| Crystal | System | Method | Remark | Result |
|---|---|---|---|---|
| the gas-phase reaction CoHBr → Co + HBr | - | PBE0-D3(BJ) | - | absolute value of the TS imaginary frequency 71 cm^-1; dTS(Co-H), breaking bond 1.788 Å; dTS(Co-Br), breaking bond 3.233 Å; d(Br-H) of the forming bond in the transition state 1.537 Å |
| an extra Sr atom in amorphous Al2O3 | charge +2, Fermi level at mid-gap, mean over cells' lowest sites | HSE06 on r2SCAN geometries | not checked against measurements; a learned potential made the glass | incorporation energy relative to an isolated Sr atom -4.75 eV |
| amorphous In-Ga-Zn oxide (In:Ga:Zn = 3:1:2) | Zn atom (bonded to 4 O; 3.65 Å from the defect) at an O vacancy (charge +2; the missing O was bonded to 3 In and 1 Ga; nearest metals Ga at 2.2 Å, In at 2.3 Å, In at 2.4 Å, In at 2.5 Å and Zn at 3.2 Å) | DFT-r2SCAN | not checked against measurements; a learned potential made the glass; without the cell's charged background, about 0.2 eV higher per unit of positive charge; with the core hole its sign may differ | initial-state Zn 1s core-level shift (CLS) from the mean Zn binding energy in the defect-free film 0.53 eV; initial-state zinc 1s core-electron binding energy minus that of the same atom without the defect 0.18 eV |
| gas-phase reaction SiH2Me2 + HF → SiH2MeF + CH4 | - | r2SCAN-D4//PBE0-D3(BJ) | not checked against measurements; the barrier from the reactants' complex may be much higher | ΔH‡ (298 K), one step, relative to separated reactants 124.1 kJ mol⁻¹ |
| short-circuited Pd(001)/BaTiO₃(001)/Pd(001) capacitor with a tetragonal P4mm film | 17 cation planes thick, ending in TiO2, fcc Pd strained to fit the film, abrupt single-domain model | spin-polarized r2SCAN+rVV10 on geometries relaxed without spin | the same calculation in r2SCAN+rVV10 missed its lab check; carriers spilled into the film in r2SCAN+rVV10, so barriers and fields reflect a pinned band edge, not the interface; includes any change in the interface's bonding | electron barrier change ΔΦn upon polarization switching (away from the electrode minus toward it) 0.65 eV |
| bare Ru(0001) | N atom (bonded to N, and to 3 Ru of the surface) of intact adsorbed N2O, coverage 0.99 per nm² | r2SCAN ΔSCF on r2SCAN+rVV10 geometries | at best metastable, as a reacted form is lower | N 1s binding energy (referenced to the Fermi level, calibrated to one measured line) 398.14 eV |
| a-InGaZnO₄ (low density, 5.24 g/cc) | O atom (bonded to 1 In, 1 Ga and 1 Zn; 2.07 Å from the defect) at an O vacancy holding two H (charge +2; as one H on metal and a hydroxyl; the missing O was bonded to 2 Ga and 2 Zn; nearest metals Ga at 1.8 Å, Ga at 1.9 Å, Zn at 2.6 Å, Zn at 3.4 Å and Zn at 3.6 Å) | DFT-r2SCAN | not checked against measurements; a learned potential made the glass; includes a lasting rearrangement of the glass; without the cell's charged background, about 0.2 eV higher per unit of positive charge; with the core hole its sign may differ | initial-state O 1s core-level shift (CLS) from the mean O binding energy in the defect-free film -0.31 eV; initial-state oxygen 1s core-electron binding energy minus that of the same atom without the defect 0.03 eV |
| an isolated pair of neutral Kr and I atoms | lowest electronic state found | scalar-relativistic r2SCAN | - | highest occupied molecular orbital (HOMO) energy at r = 3.5 Å -6.88 eV |
| amorphous Si₃N₄ surface with 4.3 NH₂ and 4.3 NH groups per nm² | C atom (bonded to 3 H and C) of intact adsorbed BuNH2, at a coverage of 0.86/nm² | r2SCAN+rVV10 | one small patch, and a learned potential made the glass; the surface is metastable, as it has a lower form; a bond of the surface opens | C–H bond length 1.09 Å; bond distance R(C–C) 1.52 Å; vertical position with respect to the top non-H surface atom prior to adsorption 3.3 Å |
| amorphous In-Ga-Zn oxide (In:Ga:Zn = 1:3:2) | O atom (neighbours Ga at 1.88 Å (which has 4 O), Ga at 1.93 Å (5 O), Zn at 1.93 Å (4 O)), defect-free, quenched sample 1, 1 eV broadening, energy scale calibrated to ZnO's measured peak | r2SCAN with half a core hole | not checked against measurements; a learned potential made the glass | σ_peak (O K-edge absorption, 1st of 2 peaks) 1.35 Mb; X-ray absorption cross-section σ at the 2nd of 2 O K-edge peaks 0.51 Mb |
| clean (110) facet of W | reaction Hf(OtBu)4 → C16H35HfO4* + H* (by C-H scission; Hf(OtBu)4 = tetrakis(tert-butoxo)hafnium) at a full inhibitor layer of trimethoxy(propyl)silane (bound by Si(nPr)(OMe)3 → SiC5H13O2* + CH2O* + ½ H2; 2.0 per nm²), cell footprint 1.48 nm² | rev-vdW-DF2//r2SCAN+rVV10 | not checked against measurements; the inhibitors move aside, over an unknown barrier | reaction energy from the separated reactants to the adsorbed products 0.40 eV |
| corundum (Al₂O₃) | Irᵢ center, spin-polarized, total moment 0 μB at charge state +3 and 1 μB at charge state +2, not the lowest-energy structure but a metastable one at charge state +2 | DD-r2SCAN | the same atoms are lower as another defect; such barriers missed their lab check, and real ones can be far lower | Marcus electron-capture barrier, q = +3 0.86 eV; classical h⁺ capture barrier (CCD curve crossing, q_initial = +2) 2.08 eV; Marcus-theory energy barrier to hole capture, initial charge +2 1.62 eV |
| (111) face of TiN with a full O adlayer, one-third H-capped, occupying the positions of the missing next N layer | Mo atom (in C8H27MoN4; bonded to 4 N, and to O of the surface) of reacted Mo(NMe2)4 (turned into C8H27MoN4 (with H3 from the slab, on O)), at a coverage of 1.08/nm² | RPBE ΔSCF on r2SCAN+rVV10 geometries | not checked against measurements; an idealized termination; other products may be lower; less sure for a transition metal in a compound | core-level Mo 3d5/2 binding-energy shift (relative to Mo bonded to 4 N in gaseous Mo(NMe2)4, after adding the adsorbate-free surface's work function) -2.27 eV |
| tetragonal P42/nmc ZrO₂ with Ga and Ta substituting 12.5% and 12.5% of the cations, respectively | fully relaxed, single Zr₂₄Ga₄Ta₄O₆₄ SQS | DFT-r2SCAN | not checked against measurements; the tetragonal cell has distorted in this method | shortest lattice parameter of the pseudocubic cell 5.044 Å; intermediate pseudo-cubic cell parameter 5.049 Å; longest pseudocubic axis 5.309 Å |
| the reaction Ni(CH3CH(CH2)NC(CH3)NCH(CH3)CH3)* → Ni* + CH3CH(CH2)NC(CH3)NCH(CH3)CH3* on Al/Ni-terminated NiAl(110) | - | rev-vdW-DF2 | the saddle has no imaginary mode on a rigid slab | dTS(Ni-N), breaking bond 3.12 Å; total net Bader charge of the adsorbed species in the TS geometry -1.88 e; zero-point energy correction to the forward activation energy 0.00 eV |
| Co/Si-terminated CoSi₂(110) with adsorbed SiCl₂N(CH₃)₂ | - | r2SCAN+rVV10//rev-vdW-DF2 | the same calculation in rev-vdW-DF2 missed its lab check | formation energy, gas references CH₄, NH₃, SiH₄, HCl and H₂ -1.73 eV |